{"compound": "a free-standing (10-10) film of 12 cation layers cut from α (corundum, R-3c) Al2O3", "system": "indexed on a 4.8 × 4.8 × 13.0 Å cell, with 6 HF taken up on each face per 62 Å² cell", "method": "r²SCAN+rVV10", "remark": "not checked against measurements", "surface stress along the cell's 4.75 Å edge (positive if tensile) [N/m]": -0.03, "surface stress perpendicular to the cell's 4.75 Å edge (positive if tensile) [N/m]": -2.61, "magnitude of the shear surface stress along the cell's 4.75 Å edge [N/m]": 0.00}